Simulation summary

Crystal  Case  Functional  Shortest intermolecular Mo-O contact [Å]
solid Mo(C11H19N2)O2Cl (C11H19N2 has SMILES CC(C)(C)c1cc(C(C)(C)C)[n-]n1)  molecular crystal, space group Cc, 4 formula units per primitive cell  rev-vdW-DF2  2.63